Simulation summary

Q: What does r2SCAN+rVV10 give for Li2BaSiS4 in I-42m, #121?
A: The density is 2.94 g/cm3, the energy above the convex hull of competing phases is -13 meV atom⁻¹ and the cohesive energy per atom is 4.43 eV per atom.

Q: What does r²SCAN give for a (30-31) slab of intermetallic LaAg2Zn3 in P6/mmm, #191?
A: The work function φ is 3.48 eV.